First-principles data

formula & space group & functional & result \\
\hline
cesium bismuth antimonide (Cs₂BiSb₂) & Fmmm & r²SCAN+rVV10 & conduction-band density-of-states effective mass 3.4 m_0; effective density of states at the conduction band edge at 300 K 1.6e+20 cm⁻³; spacing of the two lowest CBs 0.01 eV; effective mass of a hole (m*_h) 0.51 m_0; hole DOS effective mass 0.48 m_0; hole effective density of states (Nv) at 300 K 8.4e+18 cm⁻³ \\
C₁₅H₁₆F₃NO₄ & P1̄ & r²SCAN+rVV10 & conduction-band density-of-states effective mass 4.3 m_0; effective density of states at the conduction band edge at 300 K 2.2e+20 cm⁻³; spacing of the two lowest CBs 0.37 eV; effective mass of a hole (m*_h) 4.6 m_0; hole DOS effective mass 4.8 m_0; hole effective density of states (Nv) at 300 K 2.7e+20 cm⁻³ \\
Zn(N₃)₂ & C2 & r²SCAN & conduction-band density-of-states effective mass 2.5 m_0; effective density of states at the conduction band edge at 300 K 1e+20 cm⁻³; spacing of the two lowest CBs 0.20 eV; effective mass of a hole (m*_h) 2.1 m_0; hole DOS effective mass 2.2 m_0; hole effective density of states (Nv) at 300 K 8.2e+19 cm⁻³ \\
PrBiO2Cl2 & P4mm & r²SCAN & conduction-band density-of-states effective mass 0.34 m_0; effective density of states at the conduction band edge at 300 K 5e+18 cm⁻³; spacing of the two lowest CBs 2.20 eV; effective mass of a hole (m*_h) 1.8 m_0; hole DOS effective mass 6.0 m_0; hole effective density of states (Nv) at 300 K 3.7e+20 cm⁻³ \\
Ra2OsH6 & Fm-3m & r²SCAN & conduction-band density-of-states effective mass 7.1 m_0; effective density of states at the conduction band edge at 300 K 4.8e+20 cm⁻³; spacing of the two lowest CBs 0.68 eV; effective mass of a hole (m*_h) 4.1 m_0; hole DOS effective mass 8.0 m_0; hole effective density of states (Nv) at 300 K 5.7e+20 cm⁻³ \\
La2Mo2O7 & Pnnm & r²SCAN+U & conduction-band density-of-states effective mass 5.5 m_0; effective density of states at the conduction band edge at 300 K 3.2e+20 cm⁻³; energy distance to the next-lowest conduction band with the same spin orientation 0.00 eV; effective mass of a hole (m*_h) 5.4 m_0; hole DOS effective mass 12 m_0; hole effective density of states (Nv) at 300 K 9.9e+20 cm⁻³ \\
Li2AgNiCl6 & P1 & r²SCAN+U & conduction-band density-of-states effective mass 3.6 m_0; effective density of states at the conduction band edge at 300 K 1.7e+20 cm⁻³; energy distance to the next-lowest conduction band with the same spin orientation 2.24 eV; effective mass of a hole (m*_h) 4.9 m_0; hole DOS effective mass 5.4 m_0; hole effective density of states (Nv) at 300 K 3.2e+20 cm⁻³ \\
LaNpF6 & Imm2 & r²SCAN & conduction-band density-of-states effective mass 31 m_0; effective density of states at the conduction band edge at 300 K 4.3e+21 cm⁻³; energy distance to the next-lowest conduction band with the same spin orientation 0.00 eV; spin splitting between the conduction band edges 0.10 eV; hole DOS effective mass 42 m_0; hole effective density of states (Nv) at 300 K 6.8e+21 cm⁻³ \\